Within HSE06-D3(BJ) on r²SCAN+rVV10 geometries, one Cl2 molecule on suspended single-layer hexagonal BN containing an 16-atom vacancy of four rings fused as in pyrene, with 10 edge atoms each passivated by a single H (the relaxed defect's two sides differ, and one is called the upper, dissociated) (remark: bonds of the sheet break open; the molecule pulls one of the sheet's atoms from its place; HCl comes free of the sheet; one such state, which may not be the lowest) is found to have a computed E_gap(Γ) for a sheet supercell of 122 atoms of 5.54 eV.
Within HSE06-D3(BJ) on r²SCAN+rVV10 geometries, one H atom on free-standing monolayer h-BN with a single N vacancy (the relaxed defect's two sides differ, and one is called the upper, where it lands from below) is found to have a computed E_gap(Γ) for a sheet supercell of 71 atoms of 4.95 eV.
one H2 molecule on free-standing monolayer 1H-MoS2 with a vacancy of one Mo and all its six S neighbours (in its physisorption well) was studied in r²SCAN+rVV10 (remark: the molecule can also react with the sheet), where its computed E_gap(Γ) for a sheet supercell of 74 atoms equals 0.27 eV.